First-principles data

Sc3CoCu2 [P4/mmm], Ti substituting for Sc (14-fold site), 1 in 12
functional: DFT (PBEsol)
a: 3.128 angstrom
c: 9.607 angstrom
mean dopant–neighbour distance over the 14 closest atoms: 2.827 angstrom
ΔV/V (per-atom volumes): -1.283 %

calcium gold phosphide (CaAuP) [P6_3/mmc], Sb_P defect, 1 out of 8
functional: DFT (r2SCAN)
calculated highest occupied to lowest unoccupied eigenvalue gap: 0.000 eV